Simulation summary

We ran SevenNet-0 (machine-learned potential) on tetragonal intermetallic YCuInGa₄ in #123 and found that its bulk modulus B_0 is 59 GPa.
When monoclinic ordered Sr₀.₅Ca₀.₅S₂ in #13 is calculated with SCAN+rVV10, the formation enthalpy is -1.62 eV atom⁻¹.